DFT results

crystal; case; theory; remark; nearest-neighbour Co–Si spacing (minimum) [Å]; nearest-neighbour Co–Ni spacing (minimum) [Å]; Bader charge qB of the Co impurity [e]; solute-induced expansion normal to the boundary (relative to the clean boundary) [Å]
Co substituting for Ni at the (101) twin boundary in MnP-type NiSi; 1.98 solute atoms per nm²; DFT (r2SCAN); "a lower structure may exist; the solute's site lies off the boundary plane"; 2.22; 2.61; -0.70; 0.00